Computed values

With r²SCAN molecular dynamics, we obtain for the recoil ejection of H2S from the surface of zinc-blende ZnS(110), with one H2S for each top Zn, a third of them split into SH and H (single trajectory, recoil energy 0.8605 eV, whole H2S group kicked along the outward surface normal, 1 S–Zn bond to the surface, group's S atom 0.76 Å below the topmost atom, 1.22 nm² cell, 0 K) a force pulling the H2S back (at 24.99 fs) of 0.55 eV/Å, a force pulling the H2S back (at 53.59 fs) of 0.43 eV/Å, a force pulling the H2S back (at 90.99 fs) of 0.25 eV/Å, a force pulling the H2S back (at 137.19 fs) of 0.13 eV/Å and a force pulling the H2S back (at 194.39 fs) of 0.03 eV/Å.